Within DD-PBE0 on HSE06 geometries, a defect pair of a silicon atom occupying a boron lattice site and a silicon atom occupying a boron lattice site (SiB–SiB) in cubic boron nitride (charge +1, spin 1/2, about C2v symmetry, nucleus: Si with 4 N at 1.70 to 1.73 Å, part of the defect and with the most spin, mean of 2 alike) is found to have a net spin on the atom (in its Voronoi cell) of 0.214 electrons.
A defect pair of a gallium atom occupying a silicon lattice site and a carbon-on-silicon antisite defect (GaSi–CSi) in 4H-carborundum (4H polytype, charge 0, spin 1/2, on the hexagonal site of Si and the quasi-cubic site of Si, about Cs symmetry, nucleus: C with 1 C at 1.59 Å, 2 Si at 1.93 Å and 1 Ga at 2.20 Å, with the most spin) was studied in r2SCAN on HSE06 geometries, where its net spin on the atom (in its Voronoi cell) equals 0.365 electrons.
A defect pair of the oxygen self-interstitial and a zirconium atom occupying a lanthanum lattice site (O_i–Zr_La) in hexagonal lanthanum sesquioxide (charge 0, spin 1/2, about Cs symmetry, nucleus: La with 7 O at 2.28 to 2.78 Å, 5.51 Å from the atom with the most spin) was studied in PBEsol on HSE06 geometries (remark: this charge is never the stable one), where its net spin on the atom (in its Voronoi cell) equals 0.002 electrons.
Within r2SCAN on HSE06 geometries, F on O's site next to interstitial H in θ-Al2O3 (C2/m) (charge -1, spin 1/2, on the O site with 3 Al at a mean 1.83 Å, about C1 symmetry, nucleus: F with 3 Al at 1.88 to 2.02 Å and 1 H at 2.05 Å, part of the defect, 1.93 Å from the atom with the most spin) (remark: this charge is never the stable one) is found to have a net spin on the atom (in its Voronoi cell) of 0.063 electrons.
A defect pair of hydrogen at an interstitial site and a boron atom occupying a silicon lattice site (H_i–B_Si) in zircon-type hafnium(IV) silicate (charge +1, spin 1/2, about C1 symmetry, nucleus: Hf with 8 O at 2.05 to 2.33 Å, 2.33 Å from the atom with the most spin) was studied in DD-PBE0 on HSE06 geometries, where its net spin on the atom (in its Voronoi cell) equals -0.006 electrons.
Within HSE06 hybrid DFT, a defect pair of a tantalum atom occupying a hafnium lattice site and a calcium atom occupying a hafnium lattice site (TaHf–CaHf) in monoclinic hafnium(IV) oxide (No. 14) (charge 0, spin 1/2, about C1 symmetry, nucleus: Hf with 7 O at 1.97 to 2.38 Å, 2.11 Å from the atom with the most spin) (remark: this charge is never the stable one) is found to have a net spin on the atom (in its Voronoi cell) of -0.012 electrons, a net s spin on the atom (in its PAW sphere) of -0.001 electrons and a net d spin on the atom (in its PAW sphere) of -0.012 electrons.
As on Ga's site next to O on As's site in zinc-blende GaAs (F-43m) (charge 0, spin 1/2, about C3v symmetry, nucleus: Ga with 4 As at 2.45 to 2.49 Å, 6.82 Å from the atom with the most spin, mean of 6 alike) was studied in DD-PBE0 on HSE06 geometries (remark: this charge is never the stable one; the cell is far too small for this state), where its net spin on the atom (in its Voronoi cell) equals 0.014 electrons.
Within DD-PBE0 on HSE06 geometries, a chromium atom occupying a gallium lattice site (CrGa) in zincblende gallium monophosphide (charge -2, spin 5/2, about Td symmetry, nucleus: Ga with 4 P at 2.36 to 2.37 Å, 5.44 Å from the atom with the most spin, mean of 6 alike) is found to have a net spin on the atom (in its Voronoi cell) of 0.001 electrons.
Within PBEsol on HSE06 geometries, a defect pair of an oxygen vacancy defect and a niobium atom occupying a zirconium lattice site (VO–NbZr) in monoclinic zirconium(IV) oxide (No. 14) (charge +2, spin 1/2, on the O site with 3 Zr at a mean 2.09 Å, about C1 symmetry, nucleus: Nb with 6 O at 1.93 to 2.24 Å, part of the defect and with the most spin) is found to have a net spin on the atom (in its Voronoi cell) of 0.582 electrons.
Ge on Si's site next to Ge on Si's site in beta-Si3N4 (P63/m) (charge -1, spin 1/2, about C1 symmetry, nucleus: Si with 4 N at 1.73 to 1.74 Å, 4.51 Å from the atom with the most spin) was studied in PBEsol on HSE06 geometries (remark: this charge is never the stable one), where its net spin on the atom (in its Voronoi cell) equals 0.006 electrons.
A defect pair of hydrogen at an interstitial site and hydrogen at an interstitial site (H_i–H_i) in cubic yttrium sesquioxide (No. 206) (charge -1, spin 1/2, about C3 symmetry, nucleus: Y with 6 O at 2.27 to 2.31 Å, 4.36 Å from the atom with the most spin, mean of 3 alike) was studied in DD-PBE0 on HSE06 geometries (remark: this charge is never the stable one), where its net spin on the atom (in its Voronoi cell) equals 0.002 electrons.
Within HSE06 hybrid DFT, a cadmium atom occupying a gallium lattice site (CdGa) in monoclinic gallium sesquioxide (charge 0, spin 1/2, on the Ga site with 6 O at a mean 2.00 Å, about C1 symmetry, nucleus: Cd with 6 O at 2.11 to 2.26 Å, part of the defect, 2.17 Å from the atom with the most spin) is found to have a net spin on the atom (in its Voronoi cell) of 0.102 electrons, a net s spin on the atom (in its PAW sphere) of -0.018 electrons, a net p spin on the atom (in its PAW sphere) of -0.013 electrons and a net d spin on the atom (in its PAW sphere) of 0.128 electrons.
A technetium atom occupying a titanium lattice site (TcTi) in rutile (titanium(IV) oxide) (charge -1, spin 1, about D2h symmetry, nucleus: Ti with 6 O at 1.93 to 1.99 Å, 3.58 Å from the atom with the most spin, mean of 4 alike) was studied in PBEsol on HSE06 geometries, where its net spin on the atom (in its Voronoi cell) equals 0.034 electrons.
A defect pair of an oxygen vacancy defect and a fluorine atom occupying an oxygen lattice site (VO–FO) in tetragonal ZrSiO4 (zirconium(IV) silicate) (No. 141) (charge -2, spin 1/2, about Cs symmetry, nucleus: F with 2 Zr at 2.08 to 2.26 Å, part of the defect, 4.32 Å from the atom with the most spin) was studied in PBEsol on HSE06 geometries, where its net spin on the atom (in its Voronoi cell) equals 0.000 electrons.
Within PBEsol on HSE06 geometries, a cobalt atom occupying a silicon lattice site (CoSi) in zincblende Si0.5Ge0.5 (an ordered alloy, charge -1, spin 1, about Cs symmetry, nucleus: Ge with 1 Co at 2.36 Å and 3 Si at 2.39 to 2.40 Å, 2.36 Å from the atom with the most spin) is found to have a net spin on the atom (in its Voronoi cell) of 0.097 electrons.
Within DD-PBE0 on HSE06 geometries, a defect pair of manganese at an interstitial site and substitutional gold (Mn_i–Au_Si) in diamond cubic elemental silicon (No. 227) (charge +1, spin 3/2, about C3v symmetry, nucleus: Si with 4 Si at 2.34 to 2.42 Å and 1 Mn at 2.51 Å, 2.51 Å from the atom with the most spin, mean of 3 alike) (remark: may be spin-contaminated; sensitive to the k-mesh) is found to have a net spin on the atom (in its Voronoi cell) of 0.063 electrons.
Within HSE06 hybrid DFT, a defect pair of a fluorine atom occupying a nitrogen lattice site and a calcium atom occupying a gallium lattice site (FN–CaGa) in wurtzite gallium mononitride (charge 0, spin 1/2, about C1 symmetry, nucleus: F with 2 Ga at 1.96 to 1.98 Å and 1 Ca at 2.18 Å, part of the defect, 2.65 Å from the atom with the most spin) (remark: this charge is never the stable one) is found to have a net spin on the atom (in its Voronoi cell) of 0.109 electrons, a net s spin on the atom (in its PAW sphere) of 0.008 electrons and a net p spin on the atom (in its PAW sphere) of 0.031 electrons.
Within r2SCAN on HSE06 geometries, a defect pair of a zirconium atom occupying a silicon lattice site and a phosphorus atom occupying a silicon lattice site (ZrSi–PSi) in alpha-quartz silicon(IV) oxide (charge 0, spin 1/2, about C1 symmetry, nucleus: Si with 4 O at 1.60 to 1.63 Å, 3.0 Å from the atom with the most spin) (remark: this charge is never the stable one) is found to have a net spin on the atom (in its Voronoi cell) of 0.004 electrons.
A defect pair of substitutional aluminum and substitutional aluminum (AlC–AlC) in cubic C (carbon) (No. 227) (charge +1, spin 1/2, about Cs symmetry, nucleus: C with 3 C at 1.50 to 1.53 Å and 1 Al at 1.86 Å, 2.8 Å from the atom with the most spin, mean of 2 alike) was studied in r2SCAN on HSE06 geometries, where its net spin on the atom (in its Voronoi cell) equals 0.064 electrons.
A nickel atom occupying a tin lattice site (NiSn) in rutile tin(IV) oxide (charge -2, spin 1, about D2h symmetry, nucleus: Sn with 6 O at 2.01 to 2.10 Å, 3.14 Å from the atom with the most spin, mean of 2 alike) was studied in r2SCAN on HSE06 geometries, where its net spin on the atom (in its Voronoi cell) equals 0.001 electrons.
A gold atom occupying a titanium lattice site (AuTi) in antiferrodistortive strontium titanium trioxide (charge -2, spin 1/2, about C1 symmetry, nucleus: Ti with 6 O at 1.81 to 2.03 Å, 3.92 Å from the atom with the most spin) was studied in r2SCAN on HSE06 geometries (remark: this charge is never the stable one; some of the distortion may be the host's own), where its net spin on the atom (in its Voronoi cell) equals 0.028 electrons.
Vanadium at an interstitial site in diamond-cubic germanium (at the measured lattice, charge +1, spin 2, about Td symmetry, nucleus: Ge with 4 Ge at 2.45 to 2.51 Å and 1 V at 2.85 Å, 2.85 Å from the atom with the most spin, mean of 6 alike) was studied in PBEsol on HSE06 geometries (remark: not a gapped ground state in this method), where its net spin on the atom (in its Voronoi cell) equals 0.068 electrons.
Within DD-PBE0 on HSE06 geometries, a cobalt atom occupying an indium lattice site (CoIn) in c-diindium trioxide (charge -1, spin 3/2, on the In site with 6 O at a mean 2.19 Å, about C2 symmetry, nucleus: In with 6 O at 2.15 to 2.24 Å, 3.32 Å from the atom with the most spin, mean of 2 alike) is found to have a net spin on the atom (in its Voronoi cell) of -0.001 electrons.
A defect pair of the oxygen self-interstitial and a tungsten atom occupying a hafnium lattice site (O_i–W_Hf) in ordered Hf0.5Zr0.5O2 (No. 7) (polar orthorhombic phase, Hf and Zr in alternate (001) planes, charge -1, spin 1/2, about C1 symmetry, nucleus: Hf with 7 O at 2.02 to 2.35 Å, 3.66 Å from the atom with the most spin) was studied in PBEsol on HSE06 geometries, where its net spin on the atom (in its Voronoi cell) equals 0.006 electrons.